Computed values

When Na3PO4 (space group Pnma) is calculated with DFT (PBEsol), the cell volume per atom is 14 Å^3/atom.
We ran DFT (r2SCAN) on MgHg₅Te₆ (magnesium mercury telluride) (space group P3m1) and found that its enthalpy of formation is -0.3 eV per atom.